First-principles data

Compound  Case  Theory  Distance from Si to Al (the 4 nearest Al) [Å]  Stretching force constant between Si and Al (the 4 nearest Al) [eV/Å²]  Distance from Si to Sb (the 6 nearest Sb) [Å]  Stretching force constant between Si and Sb (the 6 nearest Sb) [eV/Å²]
AlSb (aluminum antimonide)  point defect Si_i, charge +2  DFT-PBEsol  2.80  1.9  3.08  0.7